According to r²SCAN-D4//ωB97X-D3(BJ), the gas-phase dissociative electron attachment e⁻ + SeH(OtBu) → SeH⁻ + OtBu (remark: not checked against measurements) has an E_th (thermochemical, 0 K) of -0.06 eV.